First-principles data

Within HSE06-D3(BJ)//r2SCAN+rVV10, the etch step SF4(g) → F (on 1 Zn) + SF3 (on 1 S and 1 Zn) (SF4 breaking its S-F bond) on bare zinc-blende ZnS(110) (1.22 nm² cell) (remark: not checked against measurements) is found to have an activation barrier (from the adsorbed state) of 1.48 eV, a transition-state energy (relative to the separated reactants) of 0.87 eV, a reverse barrier of 0.85 eV and an overall barrier (largest rise from any state to a later one) of 1.48 eV. Within rev-vdW-DF2//r2SCAN+rVV10, the reaction GeH4(g) + H* → GeH3* + H2(g) (exchange with a surface group; the molecule's Ge atom gives one of its own H atoms to the leaving group, and takes the surface's) at a surface N atom on H-covered GaN(000-1) (H on three top atoms in four, 1.05 nm² cell) (remark: not checked against measurements; a lower path may exist) is found to have an activation barrier (from an intermediate) of 2.89 eV, a transition-state energy (relative to the separated reactants) of 2.33 eV and a reverse barrier (from the adsorbed products) of 2.29 eV. Within ωB97M-V//r2SCAN+rVV10, the ligand transfer O* + Hacnac → O-H* + acnac* (acnac = 4-iminopent-2-en-2-olate), which hands acnac to a top Al atom (originally bonded to 3 O) on clean amorphous Al$_{2}$O$_{3}$ surface (1.11 nm² surface cell) (remark: not checked against measurements; one patch of a glass that a learned potential made) is found to have an activation barrier (from the adsorbed state) of 0.32 eV, a transition-state energy (relative to the separated reactants) of -1.86 eV, a reverse barrier of 0.64 eV and an overall barrier (largest rise from any state to a later one) of 0.32 eV. Within rev-vdW-DF2//r2SCAN+rVV10, the reaction C2H5* → H* + C2H4(g) (β-hydride elimination; the group's β H atom goes to the Ge atom that bore the alkyl) at the two atoms of one dimer (Ge-C2H5 and Ge-H) on otherwise H-covered Ge(001)-2×1 (2.56 nm² cell) (remark: not checked against measurements; a lower path may exist; other bonds change too) is found to have an activation barrier of 3.04 eV and a reverse barrier (from the adsorbed products) of 0.82 eV. Within RPBE//r2SCAN+rVV10, the reaction CCl4(g) → CCl3* + Cl* (dissociative adsorption; CCl3 goes to the As atom and Cl to the Ga atom) at the two atoms of one dimer (bare Ga and bare As) on bare GaAs(001)-c(4×4)α (site: central dimer of a block, cell area: 1.28 nm²) (remark: r2SCAN+rVV10 missed its lab check on barriers) is found to have an activation barrier (from the adsorbed state) of 0.17 eV, a transition-state energy (relative to the separated reactants) of 0.43 eV, a reverse barrier of 1.21 eV and an overall barrier (largest rise from any state to a later one) of 0.43 eV. Within HSE06-D3(BJ)//r2SCAN+rVV10, the etch step (*Si)SiCl3 → *SiCl + SiCl2(g) (SiCl2 leaving; once the site has reacted with 2 HCl) on Si(111) with one Cl bonded to every outermost Si atom (1.15 nm² surface cell) (remark: r2SCAN+rVV10 missed its lab check on barriers; includes the strain of a crowded layer) is found to have an activation barrier of 0.54 eV and a reverse barrier (from the adsorbed products) of 0.41 eV. Within r2SCAN+rVV10, the ligand transfer F* + PCl3 → Cl* + PFCl2, which hands Cl to a top Li atom (originally bonded to 5 F) on (100) LiF (1.18 nm² surface cell) (remark: this method missed its lab check on barriers; the products lie above the transition state; the saddle covers only part of the step) is found to have an activation barrier (from the adsorbed state) of 1.55 eV and a transition-state energy (relative to the separated reactants) of 1.11 eV. The reaction O-H* + O-Zr(NMe2)3* → (O)2Zr(NMe2)2* + HNMe2 (later ligand exchange; following O-H* + Zr(NMe2)4 → O-Zr(NMe2)3* + HNMe2; the grafted Zr is bonded to two O of the surface) on hydroxylated monoclinic-phase HfO$_{2}$ (-111), OH site density 2.3 per nm² terminal plus 2.3 per nm² bridging (1.31 nm² surface cell) was studied in rev-vdW-DF2//r2SCAN+rVV10 (remark: r2SCAN+rVV10 missed its lab check on barriers), where its activation barrier equals 1.17 eV. Within RPBE//r2SCAN+rVV10, the reaction O-H* + O-SnCl3* → (O)2SnCl2* + HCl (later ligand exchange; following O-H* + SnCl4 → O-SnCl3* + HCl; the grafted Sn is bonded to one O and one OH of the surface) on amorphous SiO2 with 4.1 OH per nm² (1.45 nm² cell) (remark: r2SCAN+rVV10 missed its lab check on barriers; one patch of a glass that a learned potential made) is found to have an activation barrier of 0.93 eV, a reverse barrier (from the adsorbed products) of 0.39 eV and an overall barrier (largest rise from any state to a later one, desorption included) of 0.93 eV. Within rev-vdW-DF2 on r2SCAN+rVV10 geometries, the reaction Hf-O + H2 → Hf-H + H-O of one molecule with one Hf-O bond in amorphous Hf$_{2}$Si$_{2}$O$_{5}$N$_{2}$ network (at one representative 2.33 Å Hf–O bond, attacked Hf coordinated by 5 O and 2 N, leaving O by 1 Si and 2 Hf at 87° and 108° to that bond) (remark: barely checked against measurements; a learned potential made the glass; probably about 0.2 eV too low, to judge by coupled cluster on molecules; the search is unsure in glasses with a metal; includes the molecule's move from another atom, where it may react more easily; the attacked bond doesn't fully break) is found to have an activation barrier (from the molecule's lowest state beside the bond) of 1.30 eV. The ligand transfer F* + Zn(CH3)2 → CH3* + ZnF(CH3), which hands CH3 to a top Al atom (originally bonded to 4 F and 2 O) on AlOF in amorphous form (1.39 nm² surface cell) was studied in RPBE//r2SCAN+rVV10 (remark: r2SCAN+rVV10 missed its lab check on barriers; a higher saddle may lie on the way; a lower path may exist; one site of one small amorphous model; the barrier may be largely the molecule's release from another site; the starting site has a lower form), where its activation barrier (from the adsorbed state) equals 1.20 eV, its transition-state energy (relative to the separated reactants) equals 1.72 eV and its reverse barrier (from the adsorbed products) equals 0.77 eV. Within rev-vdW-DF2//r2SCAN+rVV10, the ligand transfer F* + AlH(CH3)2 → H* + AlF(CH3)2, which hands H to a top Zr atom (originally bonded to 6 F) on ZrF$_{4}$ (β polymorph), (-111) surface (1.80 nm² surface cell) (remark: r2SCAN+rVV10 missed its lab check on barriers; a higher saddle may lie on the way; a lower path may exist) is found to have an activation barrier (from the adsorbed state) of 0.57 eV, a transition-state energy (relative to the separated reactants) of -0.73 eV, a reverse barrier (from the adsorbed products) of 0.17 eV and an overall barrier (largest rise from any state to a later one, desorption included) of 1.86 eV. The reaction H2S(g) → SH* + H* (dissociative adsorption) at the two atoms of one dimer (bare As and bare As) on clean AlAs(001)-c(4×4)β surface (the dimer sits at the centre of its block, 1.28 nm² lateral cell) was studied in RPBE//r2SCAN+rVV10 (remark: r2SCAN+rVV10 missed its lab check on barriers), where its activation barrier (from the adsorbed state) equals 1.38 eV, its transition-state energy (relative to the separated reactants) equals 1.49 eV, its reverse barrier equals 0.26 eV and its overall barrier (largest rise from any state to a later one) equals 1.49 eV. The reaction N-Si(SiCl3)Cl2* + NH3 → N-Si(SiCl3)Cl(NH2)* + HCl (co-reactant's ligand exchange; following N-H* + Si2Cl6 → N-Si(SiCl3)Cl2* + HCl; the grafted Si is bonded to one NH of the surface; SiCl3 = trichlorosilyl) on β-Si$_{3}$N$_{4}$(0001) with mixed NH$_{2}$ (6.0 per nm²) and NH (6.0 per nm²) termination (1.50 nm² surface cell) was studied in ωB97M-V//r2SCAN+rVV10 (remark: r2SCAN+rVV10 missed its lab check on barriers; the saddle may be that of another motion), where its activation barrier (largest rise from a minimum to a saddle) equals 0.74 eV and its transition-state energy (relative to the separated reactants) equals 0.20 eV. Within r2SCAN+rVV10, the etch step (*NH)(*O)Si(OH)2 + H2O(g) → (*NH)Si(OH)3 + *OH (H2O breaking the Si-O back bond, with a neighbouring group of the surface as the proton's relay; once the site has reacted with 1 H2O) on amorphous Si$_{2}$N$_{2}$O terminated with 1.7 NH$_{2}$, 3.4 OH and 3.4 NH groups per nm² (Si site with initial Si-O bond lengths of 1.62, 1.63 and 1.66 Å and Si-N of 1.71 Å, cleavage of the 1.66 Å bond, 1.18 nm² surface cell) (remark: this method missed its lab check on barriers; its edge-sharing tetrahedra may be unusually reactive; one patch of a glass that a learned potential made; one site of one small amorphous model; the surface is metastable, as it has a lower form) is found to have an activation barrier (from the adsorbed state) of 2.02 eV, a transition-state energy (relative to the separated reactants) of 1.27 eV and a reverse barrier of 0.95 eV. Within rev-vdW-DF2//r2SCAN+rVV10, the reaction Co(C5H5)(CO)* → Co(C5H5)* + CO* (further dissociation; following CoCp(CO)2 → Co(C5H5)(CO)* + CO*; the grafted Co is bonded to three Al of the surface) on unpassivated Al(111) surface (1.10 nm² surface cell) (remark: not checked against measurements) is found to have an activation barrier of 0.53 eV and a reverse barrier of 0.15 eV. Within HSE06-D3(BJ)//r2SCAN+rVV10, the etch step (*Si)2(*SiH)GeF + HF(g) → (*Si)2GeF2 + *SiH2 (HF breaking the Ge-Si dimer bond) on Si$_{0.5}$Ge$_{0.5}$(100)-(2×1), with one H on each dimer atom (1.22 nm² cell, Ge site starting with one 1.76 Å bond to F and 2.40, 2.41 and 2.45 Å bonds to Si) (remark: r2SCAN+rVV10 missed its lab check on barriers; one random arrangement of the alloy) is found to have an activation barrier (from the adsorbed state) of 1.70 eV. The reaction Ti-O + CH3OH → Ti-OCH3 + H-O of one molecule with one Ti-O bond in amorphous TiO2 (at one 1.84 Å bond picked for a low transition state, with the attacked Ti bonded to 6 O, and the leaving O to 2 Ti at an angle of 101° to the bond) was studied in r2SCAN+rVV10 (remark: barely checked against measurements; a learned potential made the glass; other bonds change too; probably about 0.2 eV too low, to judge by coupled cluster on molecules; the search is unsure in glasses with a metal), where its activation barrier (from the molecule's lowest state beside the bond) equals 0.30 eV. Within HSE06-D3(BJ)//r2SCAN+rVV10, the etch step CH3Cl(g) → CH3 (on 1 As) + Cl (on 1 In) (CH3Cl breaking its C-Cl bond) on clean InAs(110) (1.57 nm² surface cell) (remark: not checked against measurements) is found to have an activation barrier (from the adsorbed state) of 0.68 eV, a transition-state energy (relative to the separated reactants) of 0.09 eV and a reverse barrier of 1.61 eV. Within r2SCAN+rVV10, the reaction N2H4(g) → NH2* + NH2* (dissociative adsorption; NH2 goes to the In rest atom and NH2 to the In adatom) at an adatom and the nearest rest atom (bare In and bare In) on clean InN(0001)-(2×2) surface with In adatoms (1.30 nm² surface cell) (remark: this method missed its lab check on barriers; a structure isn't fully relaxed) is found to have an activation barrier (from the adsorbed state) of 1.06 eV, a transition-state energy (relative to the separated reactants) of -0.85 eV and a reverse barrier of 2.89 eV.